Simulation summary

BiLiMg (space group #129) by r2SCAN+rVV10 => calculated bandgap 0.0 eV; vs expt.: BiLiMg (antifluorite type, F-43m): band gap = 0.4 eV
In3AsSb2 (space group P3m1) by WC => V/N 33 A^3/atom
TaS2, sheet, two layers, parallel, S over Ta by rSCAN => electron work function 6.1 eV
Al₂AsP (space group #156), 4 + 4 superlattice by MACE-MPA-0 (machine-learned potential) => V/N 22 A^3/atom
H₂KNaO₂ (space group #6) by PBEsol (remark: doubtful) => directionally averaged hole effective mass (harmonic mean) 1.595 m_e
Al2Ga2SbAs3 (space group P3m1), 2 + 2 superlattice by PBEsol => elastic tensor component C44 29.25 GPa, frequency of the highest optical mode at Γ in the computed cell 350.4 cm^-1, Poisson's ratio from the Hill-averaged bulk and shear moduli 0.272, Vickers hardness HV from an empirical formula 5.286 GPa, polycrystalline P-wave velocity 4.916 km s⁻¹, shear sound speed (polycrystalline) 2.752 km s⁻¹
cristobalite-like GeSe₂ (space group #122) by revPBE => average electron effective mass 0.61 m_e
GeSiTi₂Zr₂ (space group #38), 1 + 1 superlattice by PET-OMAD-S (machine-learned potential) => shear modulus (VRH average) 65.01 GPa, Young's modulus (Voigt–Reuss–Hill average) 164.9 GPa, frequency of the highest optical mode at Γ in the computed cell 388.4 cm^-1
CGePb₄Sn₂ (space group #156), 1 + 1 superlattice by rSCAN => density of electronic states g(E) within roughly 0.4 eV on either side of the Fermi level 0.400 states/eV per atom
AsBaPPt₂Sr (space group #156), 1 + 1 superlattice by PBE => V/N 25 A^3/atom
GeSiW (space group #67), 2 + 2 superlattice by PET-MAD-S 1.6 (machine-learned potential) => V/N 14 A^3/atom
AlGa₂InSb₄ (space group #6), 3 + 3 superlattice by PET-OMat-S (machine-learned potential) => V/N 32 A^3/atom
Ge₃S₂SeSnTe (space group #6), 2 + 2 superlattice by rev-vdW-DF2 => E_form -0.3 eV/atom
BiO₃Sc (space group #160) by r2SCAN (remark: doubtful: it includes the strain energy of another functional's geometry) => E_form -2.6 eV/atom
CoFe₂Mn₂NiPt₂ (space group #6), 1 + 1 superlattice by PBEsol => net spin moment 1.8 μ_B/atom
Au₂GeLu₂Sn (space group #156), 1 + 1 superlattice by PET-OMAD-S (machine-learned potential) => E_form -0.8 eV/atom
AsGa₄P₂Sb (space group #6), 2 + 2 superlattice by PBEsol => E_form -0.3 eV/atom
PtTe, freestanding sheet, two layers, parallel, Te over Pt by WC => electron work function 4.6 eV
HfPdSi₄TiZr (space group #6), 1 + 1 superlattice by TPSS => density of electronic states g(E) within roughly 0.4 eV on either side of the Fermi level 0.512 states/eV per atom
Co₂NiPtSi₄ (space group #25), 1 + 1 superlattice by PET-OMat-S (machine-learned potential) => bulk modulus K 187 GPa
MoS₂Se₂Ta (space group #187), 2 + 2 superlattice by LDA (remark: doubtful) => density of electronic states g(E) within roughly 0.4 eV on either side of the Fermi level 0.368 states/eV per atom
W (space group #229) by PBEsol => a 3.156 Å, ρ 19.41 g cm⁻³, avg. NN distance rNN 2.734 Å, mean W–neighbor distance (8 nearest neighbors) 2.734 Å; vs expt.: a = 3.16 Å (bcc, 298 K), density = 19.3 g/cm³ (bulk)
YLuO3 (space group P3m1), 1 + 1 superlattice by mBJ => directionally averaged hole effective mass (harmonic mean) 1.152 m_e
cubic Br₃CsPb (space group #221) by PBEsol => ρ 4.778 g cm⁻³, avg. NN distance rNN 3.174 Å, a 5.863 Å, mean Br–neighbor distance (2 nearest neighbors) 2.931 Å; vs expt.: a = 5.874 Å (perovskite, high-temperature form); Br3CsPb (orthorhombic, Pnma): density = 4.87 g/cm³ (300 K)